Task: estimate the r²SCAN result for an extra O atom in amorphous Ta39Al14N47 (mean over cells, at the most stable site) (remark: a most stable site has a host atom moved to another place, and a lower one may have been missed; a learned potential made the glass).
Answer: d$_{NN}$ of O 1.78 Å and nearest-neighbour count of O 3.7

Q: What does optB86b-vdW give for antiparallel bilayer CdCl$_2$ with eclipsed interfacial anions (AbC CbA stacking) (registry given bottom first, anions in caps) (remark: not checked against measurements)?
A: The relative energy ΔE (reference: AbC AcB stacking) is 63.82 meV per unit cell and the vertical distance between the nearest atomic planes of adjacent layers is 3.591 Å.

Q: What does CCSD(T)//ωB97X-D3(BJ) give for gaseous CoBr(CO)3 (name: bromotricarbonylcobalt) (remark: not checked against measurements; a ground state's spin is unsure)?
A: The vertical ionization energy is 8.90 eV and the adiabatic ionization energy is 8.55 eV.

Q: What does HISS give for a near-interfacial V_O center in the SiO$_2$ (amorphous)/β-Ga$_2$O$_3$($\bar{2}$01) stack (3.8 Å into the β-Ga2O3 from interface 2, at a site bonded to 3 Ga, Fermi level at the VBM of β-Ga2O3, against O2 molecules) (remark: one site in one model; not checked against measurements)?
A: The formation energy for a defect charge of +2 is -2.34 eV, the formation energy for a defect charge of +1 is 1.45 eV and the formation energy for a defect charge of 0 is 4.45 eV.

Q: What does r²SCAN give for a nearest-neighbor Li$_{Ga}$–Mg$_{Ga}$ pair in hexagonal GaN (total spin moment of 1 μB in the 0 charge state and 2 μB in the -1 charge state, with a metastable structure in the -1 charge state) (remark: the spin is unsure; this method missed its lab check)?
A: The (-1/0) level relative to the valence band maximum is 2.09 eV and the (-1/0) level's depth below the conduction band minimum is 0.27 eV.

Task: estimate the HSE06 result for a nearest-neighbor Mg$_{Si}$–N$_{C}$ pair in 4H-SiC (4H polytype, charge 0, spin 1/2, on the hexagonal site of C and the quasi-cubic site of Si, about C1 symmetry, nucleus: C with 3 Si at 1.82 to 1.83 Å and 1 Mg at 2.08 Å, 3.4 Å from the atom with the most spin).
Answer: ¹³C hyperfine tensor eigenvalue with the smallest absolute value 3.24 MHz, principal ¹³C hyperfine coupling constant of intermediate magnitude 3.32 MHz, ¹³C hyperfine principal value A$_{zz}$ (largest in magnitude) 18.2 MHz and core polarisation term of the ¹³C isotropic HFCC -5.33 MHz

Task: estimate the rev-vdW-DF2 result for AlHI(ads) → AlH(ads) + I(ads) on Al-terminated Ni$_2$Al$_3$(10$\bar{1}$1) (remark: this method puts whole depositions too far uphill).
Answer: reaction energy E$_{rxn}$, non-interacting separate adsorbates -0.48 eV

Q: What does HSE06 give for an Ag$_{i}$ center in cubic Y$_2$O$_3$ in Ia$\bar{3}$ (most stable configuration on the diffusion path) (remark: a rival form or path lies close; not checked against measurements)?
A: The lowest of the three principal elastic dipole components, charge +1, Fermi level pinned to the VBM (positive = lattice dilation) is 8.2 eV, the median eigenvalue of P$_{ij}$ for q = +1 and E$_F$ = E$_v$ (positive = lattice expansion) is 12.7 eV and the largest elastic dipole eigenvalue at charge +1, Fermi energy at the valence-band maximum (positive if the lattice expands) is 12.7 eV.

Q: What does r²SCAN give for a nearest-neighbor La$_{Hf}$–La$_{Zr}$ pair in HfZrO$_4$ in Pc (0 charge state, polar o-phase, Hf and Zr ordered on alternate (001) planes)?
A: The Bader atomic charge at a single O site (distance to defect centre: 4.0 Å) is -1.31 e, the Bader atomic charge at a single O site (distance to defect centre: 4.5 Å) is -1.34 e and the Bader atomic charge at a single O site (distance to defect centre: 5.1 Å) is -0.74 e.

Task: estimate the HSE06 on r2SCAN geometries result for a Ga atom (bonded to 4 O; 3.65 Å from the defect) at an O vacancy holding one H (charge -1; as H on metal; the missing O was bonded to 1 Ga and 2 Zn; nearest metals Ga at 1.6 Å, Zn at 1.7 Å, Zn at 2.3 Å, Zn at 3.1 Å and Zn at 3.2 Å) in non-crystalline In–Ga–Zn oxide with [In]:[Ga]:[Zn] = 1:1:4 (remark: such values missed their lab check; a learned potential made the glass; metals trap two of the electrons, and in HSE06 such forms are almost never as stable as charge +1).
Answer: quadrupole interaction constant C_Q of the ⁷¹Ga nucleus -17.3 MHz

Task: estimate the r²SCAN result for an In atom (bonded to 5 O; 2.87 Å from the defect) at an O vacancy holding two H (charge +2; as one H on metal and a hydroxyl; the missing O was bonded to 2 In and 1 Ga; nearest metals Ga at 1.8 Å, In at 2.0 Å, In at 2.3 Å, In at 3.2 Å and In at 3.5 Å) in non-crystalline In–Ga–Zn oxide with [In]:[Ga]:[Zn] = 10:1:1 (remark: such values missed their lab check, which had only other elements; a learned potential made the glass).
Answer: indium-115 quadrupolar coupling C_Q -255 MHz and asymmetry parameter η of the electric field gradient tensor 0.36

Q: What does PBEsol + non-self-consistent spin-orbit coupling on rescaled r2SCAN geometries give for a suspended (101)-oriented film, 0.44 nm in thickness, of Al$_3$Zr in I4/mmm (D0₂₃, 9 atomic layers, symmetric Al termination, cleaved 0.49 Å above the next Al plane, 300 K, transport along [1$\bar{1}$$\bar{1}$]) (remark: not checked against measurements; the relaxation wasn't fully converged; functionals differ widely on its moments)?
A: The ballistic-limit G/W (chemical potential shift Δμ = -0.2 eV) is 2.76 G₀/nm, the ballistic-limit G/W (chemical potential shift Δμ = -0.1 eV) is 3.08 G₀/nm, the ballistic-limit G/W (chemical potential shift Δμ = +0.1 eV) is 2.72 G₀/nm and the ballistic-limit G/W (chemical potential shift Δμ = +0.2 eV) is 2.90 G₀/nm.

Task: estimate the DD-r2SCAN result for an Y$_{C}$ center in C in Fd$\bar{3}$m (total spin moment of 1 μB in the +2 charge state and 0 μB in the +1 charge state) (remark: may be a broken-symmetry spin state; the spin is unsure).
Answer: mass-weighted displacement ΔQ between charge states +2 and +1 2.43 amu^½ Å and maximum ionic displacement between the +2 and +1 charge states 0.23 Å

Task: estimate the r²SCAN result for BAs (F-43m) with a substitutional sulfur concentration of 1.1×10²¹ cm⁻³ (3.12% of the arsenic sublattice) (periodically repeated neutral dopants, lattice constants fixed at the undoped r2SCAN values) (remark: not checked against measurements).
Answer: average linear lattice strain if the cell were allowed to relax -0.155 %, ratio of linear lattice strain to dopant concentration, ε/N -1.36 Å3 and calculated strain-only band gap change ΔE$_g$ on doping -0.005 eV

Task: estimate the r2SCAN molecular dynamics result for one impact of a neutral 50 eV Ar atom on β-Si3N4(0001) with 6.0 F and 6.0 NH per nm² (incident along the normal, on a line that passes 0.15 Å from H 0.7 Å above the top and 0.52 Å from N 0.2 Å below the top, slab at 0 K) (remark: not checked against measurements; one trajectory, not a mean).
Answer: number of lost slab bonds between the atoms that remain, after relaxing 0.00

Task: estimate the r²SCAN result for a Re$_{Ir}$ center in IrAl in Pm$\bar{3}$m (remark: not checked against measurements; the ideal crystal is unstable in this method; may not be converged with the cell's size).
Answer: heat of solution of rhenium (references: bulk Re and bulk Ir) 0.85 eV